DFT results

Calculations on TiMo₂Si₂C₅ (space group No. 156) with r2SCAN yield a volume of 12 Å^3/atom. Calculations on Y2RhNi (space group P4/mmm) with PBEsol yield a C33 of 162.8 GPa, a C44 of 38.33 GPa, a Voigt-Reuss-Hill Poisson ratio ν_VRH of 0.339, a polycrystalline longitudinal sound velocity of 4.582 km/s, a polycrystalline transverse sound velocity of 2.263 km/s and a Debye temperature derived from elastic moduli of 283.6 K. Calculations on ordered Mg₀.₂₅Zn₀.₇₅Se₀.₇₅Te₀.₂₅ (space group No. 160) with HSE06 yield an effective mass of electrons of 0.15 m_0. With PBEsol, we obtain for Mg₂VAs₃ (space group No. 36) an E_form of -0.2 eV atom⁻¹.